First-principles data

delafossite-type copper tantalum nitride was studied in HSE06, where its computed least direct gap equals 1.75 eV.